Calculated properties

monoclinic zirconia (P21/c), complex of a F atom occupying an O lattice site and a La atom occupying a Zr lattice site (F_O–La_Zr), charge 0, on the O site with 3 Zr at 2.05 to 2.16 Å, atom: Zr with 6 O at 2.06 to 2.18 Å and 1 F at 2.19 Å, 2.2 Å from the defect / r2SCAN ΔSCF (remark: such values missed their lab check, which had only other elements) / Zr 3d binding energy shift with respect to the pristine bulk: 0.30 eV / initial-state component of the zirconium 3d XPS chemical shift, referenced to the defect-free host: 0.27 eV / final-state term of the Zr 3d CLS (referenced to the defect-free bulk): 0.03 eV